At the HSE06 on r²SCAN geometries level, an O atom (bonded to 2 In and 1 Ga; 3.04 Å from the defect) at interstitial H (charge -1; as a hydroxyl; nearest metals Ga at 2.3 Å, Ga at 2.8 Å, In at 3.3 Å, In at 3.3 Å and In at 3.6 Å) in amorphous InGaZnO4 (cooled at 270 K/ps) (remark: such values missed their lab check; a learned potential made the glass; metals trap two of the electrons, and in HSE06 such forms are almost never as stable as charge +1) shows an electric quadrupole coupling constant C_Q of the O-17 nucleus of 4.89 MHz. At the HSE06 ΔSCF on r²SCAN+rVV10 geometries level, a C atom (in C12H34N4Zr; bonded to 3 H and N; one of 4 alike) of reacted Zr(NEtMe)4 (turned into C12H34N4Zr (with H2 from the slab, on O)) on SiO2 (amorphous, 4.1 surface OH per nm²) (adsorbate coverage of 0.69 per nm²) (remark: its lab check passed, but had no case like this; one small patch, and a learned potential made the glass; the surface is metastable, as it has a lower form; other products may be lower) shows a BE(C 1s) relative to E_vac of the surface prior to adsorption (single-line experimental calibration) of 291.54 eV.